Computed values

* La3Pd in Pnma, (100) face, film thickness 3.6 Å: HSE06 (remark: doubtful: it includes the strain energy of another functional's geometry) surface energy σ 0.98 J m⁻²
* Ta4SiSe8 in F-43m, Bi substitutional on Si, 1 out of 4: PBEsol substitutional energy 0.06 eV
* VAu in P21/m, (100) surface, 8.2 Å film: PBEsol near-Fermi-level density of states (DOS, window half-width ≈ 0.2 eV) 0.764 states/eV per atom
* Ga6Te2Se3S in Cm, sheet, 2 layers: r²SCAN+D3(BJ) (remark: doubtful) electron affinity χ 3.93 eV